Calculations on NaErPoTe (R-3m, #166) with DFT-PBEsol (remark: not the ground state) yield a D(E) averaged from about 0.2 eV below to about 0.2 eV above EF of 1.794 states/eV per atom, a spin polarization near the Fermi level of -84.40 % and a max. atomic spin moment ms of 2.586 Bohr magnetons. With LAK, we obtain for CrB-type vanadium monoboride (uniaxial strain ∥ [010]: -1.6%) a D(E) averaged from about 0.2 eV below to about 0.2 eV above EF of 0.283 states/eV per atom, an average Fermi velocity of 4.035 10⁵ m/s, a strain energy of 5.145 meV atom⁻¹ and a uniaxial stress (tension positive) of -10.92 GPa. Calculations on ZnPd5Al4 (P4/mmm, #123) with DFT-HSE06 yield a D(E) averaged from about 0.2 eV below to about 0.2 eV above EF of 0.267 states/eV per atom. With DFT-r2SCAN, we obtain for In5AsSb4 (R3m, #160) a D(E) averaged from about 0.2 eV below to about 0.2 eV above EF of 0.035 states/eV per atom. With DFT-HSE06, we obtain for RhCu2 (Immm, #71) a D(E) averaged from about 0.2 eV below to about 0.2 eV above EF of 0.640 states/eV per atom and an average Fermi velocity of 4.482 10⁵ m/s. Calculations on La2GaAl2Ge (P-6m2, #187) with HSEsol+SOC yield a D(E) averaged from about 0.2 eV below to about 0.2 eV above EF of 0.371 states/eV per atom. Calculations on Ag4Al (Immm, #71) with DFT (LDA) yield a D(E) averaged from about 0.2 eV below to about 0.2 eV above EF of 0.242 states/eV per atom. With rev-vdW-DF2, we obtain for Mg2ZnBi2 (P3m1) a D(E) averaged from about 0.2 eV below to about 0.2 eV above EF of 0.208 states/eV per atom. With WC, we obtain for CoNi2Cu (P4/mmm, #123) a D(E) averaged from about 0.2 eV below to about 0.2 eV above EF of 0.791 states/eV per atom, an average Fermi velocity of 3.548 10⁵ m/s, a spin polarization near the Fermi level of -59.27 % and a max. atomic spin moment ms of 1.711 Bohr magnetons. Calculations on ScZrZn4Ga2 (P-6m2, #187) with DFT (LDA) yield a D(E) averaged from about 0.2 eV below to about 0.2 eV above EF of 0.521 states/eV per atom. With OFR2, we obtain for AlB2 (P6/mmm) (+1% uniaxial strain along [0001]) a D(E) averaged from about 0.2 eV below to about 0.2 eV above EF of 0.127 states/eV per atom, a strain energy of 0.885 meV atom⁻¹ and a uniaxial stress (tension positive) of 3.243 GPa. Calculations on Pt6CdAg3 (Pm, #6) (under biaxial strain of +1.5% in the (010) plane) with WC yield a D(E) averaged from about 0.2 eV below to about 0.2 eV above EF of 0.643 states/eV per atom. With OFR2, we obtain for Nb2Pd3 (Immm, #71) (uniaxially strained by +3% along [010], zero transverse strain) a D(E) averaged from about 0.2 eV below to about 0.2 eV above EF of 0.758 states/eV per atom. With WC, we obtain for TaTiGe2Si2 (C2, #5) a D(E) averaged from about 0.2 eV below to about 0.2 eV above EF of 0.305 states/eV per atom. Calculations on CaAuSb (P63mc) with DFT-HSE06 yield a D(E) averaged from about 0.2 eV below to about 0.2 eV above EF of 0.018 states/eV per atom, a GH of 28.80 GPa, a modulus of elasticity (Hill average) of 71.60 GPa, a C11 of 138.3 GPa, a C12 of 69.31 GPa and a C13 of 23.53 GPa. Calculations on dimolybdenum nitride (R-3m, #166) (at 4 GPa) with DFT (LDA) yield a D(E) averaged from about 0.2 eV below to about 0.2 eV above EF of 0.550 states/eV per atom and an average Fermi velocity of 4.286 10⁵ m/s.